First-principles data

YInAl2O6 [R32] was studied in GGA-PBE (remark: doubtful: it includes the strain energy of another functional's geometry), where its YAlO3–InAlO3 mixing energy (R-3c endmembers as reference) equals 12.15 meV per atom.